First-principles data

crystal & space group & functional & remark & minimum magnon velocity v_min [km/s] \\
\hline
FeSr₂O₃Br & P4/nmm, No. 129 & r²SCAN & - & 0.18 \\
FeCoMg₁₄O₁₆ & Pmmm, No. 47 & r²SCAN & - & 0.54 \\
Fe₂Cs₃S₄ & Pnma, No. 62 & r²SCAN & - & 2.2 \\
InMn₂Zr₃ & P4/mmm, No. 123 & r²SCAN & - & 19 \\
Ba2CoTeO6 & Fm-3m & r²SCAN+U & - & 1.8 \\
NbSr₂O₄ & I4/mmm, No. 139 & r²SCAN & - & 19 \\
Ir₂YK₃O₉ & P6₃/mmc, No. 194 & r²SCAN & - & 5.7 \\
MnSr₂N₃ & Cmce, No. 64 & r²SCAN & - & 4.9 \\
Ba2MnZrS5 & Cmc21 & r²SCAN & - & 0.27 \\
FeZnMg₁₄O₁₆ & Pmmm, No. 47 & r²SCAN & - & 0.65 \\
PdRhTi₂ & P4/mmm, No. 123 & r²SCAN & - & 17 \\
TiCoIn & Cmcm & r²SCAN & - & 19 \\
Zn₅CuTi₆ & Cmmm, No. 65 & r²SCAN & - & 44 \\
AlFeCa₂O₅ & Pnma, No. 62 & r²SCAN & - & 1.7 \\
MnCs₂Po₂ & Ibam, No. 72 & r²SCAN & - & 0.36 \\
CrLaSrO₄ & I4mm, No. 107 & r²SCAN & - & 0.13 \\
Mn₂SrBaO₅ & P4/mmm, No. 123 & r²SCAN & - & 14 \\
AlFeLa₃S₇ & P6₃, No. 173 & r²SCAN & - & 0.84 \\
Ba2MnThSe5 & Cmc21 & r²SCAN & - & 0.18 \\
NiCoV & Cmcm, No. 63 & r²SCAN & - & 15 \\
Tl2MnTe2 & Ibam & r²SCAN & - & 2.0 \\
Sr3CaRu2O9 & P21/c & r²SCAN & - & 13 \\
Zn₂V & I4/mmm, No. 139 & r²SCAN & The state that began with all its spins parallel has lost its moments, and lies 141 meV per spin above this order in r2SCAN, which is far less than parallel spins do in the model. So its spins don't follow the model, and none of these values can be relied on & 58 \\